LAK on r2SCAN geometries run on non-crystalline InGaZnO4 formed by cooling at 270 kelvin per picosecond, O atom (bonded to 2 In and 2 Zn; 3.53 Å from the defect) at interstitial H (charge -1; as a hydroxyl; nearest metals In at 2.5 Å, In at 2.5 Å, In at 2.8 Å, Zn at 2.8 Å and In at 3.0 Å) (remark: such values missed their lab check; a learned potential made the glass; metals trap two of the electrons, and in HSE06 such forms are almost never as stable as charge +1) finished: quadrupole coupling C_Q of ¹⁷O = 1.48 MHz